Computed values

r²SCAN+U run on Sr3CuNb2O9 (C2/m) finished: largest magnetic moment from the spin density integrated over an atomic sphere = 0.74 μB
DFT-r2SCAN run on InAu4Mn (P4/mmm, #123) finished: largest magnetic moment from the spin density integrated over an atomic sphere = 4.27 μB
r²SCAN+U run on Mo2VCsO8 (P-3m1, #164) finished: largest magnetic moment from the spin density integrated over an atomic sphere = 1.47 μB
DFT-r2SCAN run on TiCr3Na3S8 (R-3m, #166) finished: largest magnetic moment from the spin density integrated over an atomic sphere = 2.74 μB